Crystal & Symmetry & System & Functional & Result & experiment \\
\hline
tetragonal CuV & P4/mmm & - & LDA (VWN) & mean density of states in a window of roughly ±0.2 eV centred on EF 1.210 states/eV per atom; Fermi-surface average of vF 3.776 10⁵ m/s & - \\
rutile VO2 & P4_2/mnm & -0.75% uniaxial strain along [110] & PBEsol & total magnetic moment per atom 0.3 μ_B/atom & - \\
monoclinic CoSc2SiGe & C2/m & - & SevenNet-l3i5 (machine-learned potential) & atomic volume 17 Å³ per atom & - \\
Mg2Al & Pnma & - & SevenNet-l3i5 (machine-learned potential) & bulk modulus B0 42 GPa & - \\
α-Ta2C & P-3m1 & - & r2SCAN & lattice constant a 3.114 angstrom; c-axis length 4.945 angstrom; density ρ 14.95 g/cm^3; mean NN distance 2.192 angstrom; shortest bond length from Ta to its first coordination sphere 2.192 angstrom; longest Ta bond length in the first coordination shell 2.192 angstrom & a = 3.105, c = 4.944 Å (hcp), density = 15.1 g/cm³ (298 K) \\
K2MnF4 & I4/mmm & - & r2SCAN & density ρ 3.035 g/cm^3; mean NN distance 2.229 angstrom; lattice constant a 4.164 angstrom; c-axis length 13.20 angstrom; avg. NN distance at the K site (9 neighbors) 2.856 angstrom & density = 3 g/cm³ (K2NiF4 type, pycnometry), a = 4.2 Å (tetragonal, X-ray powder diffraction) \\
laitakarite (Bi4Se3) & R-3m & +2% biaxial strain in the (10-10) plane, other dimensions held & HSE06+D3(BJ) & energy difference ΔE with respect to the unstrained lattice 7.420 meV atom⁻¹; average of the two in-plane principal stresses (tension taken as positive) 1.940 GPa & - \\
MoTi2NbN4 & R3m & - & PBEsol & ΔHf -1.4 eV per atom & - \\
PuB6 & P4/mmm & - & PBEsol & mean density of states in a window of roughly ±0.4 eV centred on EF 0.738 states/eV per atom; largest single-site spin moment (m_max) 4.935 μB; polycrystalline shear modulus in the Voigt-Reuss-Hill approximation 101.4 GPa; VRH Young's modulus 255.3 GPa; C11 493.0 GPa; C12 20.69 GPa & - \\
hexagonal ZrS & P6_3/mmc & - & PET-OMat-S (machine-learned potential) & ΔHf -1.6 eV per atom & - \\
tetragonal TbNaO2 & I4_1/amd & - & PBEsol & largest single-site spin moment (m_max) 5.800 μB & - \\
monoclinic ZnCu2Si2 & C2/m & - & r2SCAN & bulk modulus B0 112 GPa & - \\
tetragonal AgTlSe & P4/nmm & - & LDA & C11 58.09 GPa; C12 30.63 GPa; C13 42.98 GPa; C33 51.76 GPa; C44 -3.68 GPa & - \\
tetragonal TiRu4Ta3 & I4/mmm & - & r2SCAN & calculated energy band gap 0.0 eV & - \\
α-PbO & P4/nmm & +6.75% shear strain between [100] and [001] & TASK & electron effective mass 0.36 m0 & - \\
tetragonal AlRu5Ti4 & P4/mmm & - & PET-OMat-S (machine-learned potential) & ΔHf -0.8 eV per atom & - \\